First-principles data

## MgP<sub>2</sub> (Cmce)
SevenNet-l3i5 (machine-learned potential) results
bulk elastic modulus: 60 GPa